amorphous In-Ga oxide (In:Ga = 3:1), O atom (bonded to 4 In at 2.08 to 2.40 Å), defect-free, quenched sample 7 by HSE06 on r2SCAN geometries (remark: such values missed their lab check; a learned potential made the glass) -> NQCC C_Q for ¹⁷O 2.61 MHz
amorphous In-Zn oxide (In:Zn = 2:1), O atom (bonded to 3 In and 1 Zn at 1.89 to 2.33 Å), defect-free, quenched sample 3 by HSE06 on r2SCAN geometries (remark: such values missed their lab check; a learned potential made the glass) -> NQCC C_Q for ¹⁷O 1.51 MHz
amorphous GaZnO_x (Ga/Zn = 1/1), O atom (bonded to 1 Ga and 3 Zn; 3.42 Å from the defect) at interstitial H (charge -1; as H on metal; nearest metals Ga at 1.6 Å, Zn at 2.2 Å, Ga at 2.5 Å, Zn at 2.9 Å and Zn at 3.0 Å) by r²SCAN (remark: such values missed their lab check; a learned potential made the glass; usually not the lowest form at this charge) -> NQCC C_Q for ¹⁷O -3.84 MHz, asymmetry η$_{Q}$ of the quadrupole coupling tensor 0.57
amorphous Ga2O3, O atom (bonded to 3 Ga; 3.15 Å from the defect) at an O vacancy holding two H (charge +2; as one H on metal and a hydroxyl; the missing O was bonded to 3 Ga; nearest metals Ga at 1.9 Å, Ga at 2.3 Å, Ga at 2.5 Å, Ga at 2.7 Å and Ga at 2.9 Å) by LAK on r2SCAN geometries (remark: such values missed their lab check; a learned potential made the glass) -> NQCC C_Q for ¹⁷O 4.45 MHz